Computed values

Formula  Space group  Theory  Result
ordered MgSe$_{0.4}$Te$_{0.6}$  R3m, #160  PBEsol  lowest optical phonon at the zone centre (negative if imaginary) 25.47 cm⁻¹; mean electronic relative permittivity 5.358; long-wavelength refractive index (mean over directions) 2.315
TaTiCN  Pmm2, #25  PET-OMat-S (machine-learned potential)  lowest optical phonon at the zone centre (negative if imaginary) 144.6 cm⁻¹
Ba$_2$Sc$_2$O$_5$  P4/mmm, #123  r2SCAN+D3(BJ)  lowest optical phonon at the zone centre (negative if imaginary) 83.26 cm⁻¹; mean electronic relative permittivity 4.153; long-wavelength refractive index (mean over directions) 2.038
Ti2CuPtGa2  P-6m2  SevenNet-l3i5 (machine-learned potential)  lowest optical phonon at the zone centre (negative if imaginary) 42.10 cm⁻¹